- PtPdAgSb (F-43m): r2SCAN meta-GGA frequency of the lowest Γ-point optical mode (negative values denote imaginary frequencies) 94.24 1/cm
- BaMgZn₂Al₂ (No. 164): r2SCAN meta-GGA ΔHf -0.22 eV atom⁻¹
- ordered Zr₀.₅Ti₀.₅Zn₂ (No. 216), +2.25% biaxial strain in the (001) plane: DFT (PBEsol) (remark: without LO-TO splitting) highest-frequency Γ mode without LO–TO splitting 287 1/cm
- SrCaPb2TeS3 (Pm): MS-B86bl ΔHf -1.18 eV atom⁻¹
- BaSb2O6 (Pbam): HISS electron effective mass m* 0.32 m0
- Ta₂RhNiCu₂Al₂ (No. 115): PET-OMat-S (machine-learned potential) elastic modulus C44 80.27 GPa, Poisson's ratio (Voigt–Reuss–Hill average) 0.372, longitudinal sound velocity vl (polycrystalline) 4.870 km/s, polycrystalline transverse sound velocity 2.197 km/s, Debye temperature from elastic wave velocities 304.5 K
- MgScCuZn (No. 216): HISS computed band-gap energy 0.00 eV
- NaCaAlH₆ (No. 216), on the lattice of NaSrAlH6: DD-r2SCANH computed minimum direct energy gap 4.414 eV